Calculated properties

Formula  Case  Theory  Remark  Lower bound on log10 of the TiN(100):SiO2 uptake-rate ratio at 150 °C  Lower bound on log10 of the TiN(100):SiO2 uptake-rate ratio at 250 °C  Lower bound on log10 of the TiN(100):SiO2 uptake-rate ratio at 350 °C  Upper limit of the base-10 logarithm of the uptake rate on TiN(100) relative to SiO2 at 150 °C  Upper limit of the base-10 logarithm of the uptake rate on TiN(100) relative to SiO2 at 250 °C  Upper limit of the base-10 logarithm of the uptake rate on TiN(100) relative to SiO2 at 350 °C
pristine TiN(100) against an amorphous SiO2 surface carrying 4.1 OH groups per nm²  initial uptake of tricarbonyl(trimethylenemethane)ruthenium after the inhibitor benzenethiol (100 Pa; a full layer wherever it stays), gas-phase precursor at a pressure of 10 Pa  transition-state theory on optB88-vdW//r2SCAN+rVV10 (no better than guessing on published processes)  r2SCAN+rVV10 missed its lab check on sticking probabilities; first steps on ideal surfaces, not a film's selectivity; one patch of a glass that a learned potential made; the limits are for a further step that takes 1 s or no time; the reference surface relaxed to a lower form; the slab has a lower form; this approach missed its lab check on selectivity; uptake on TiN(100) is rough  -11.4  -9.5  -8.1  -8.6  -5.0  -2.2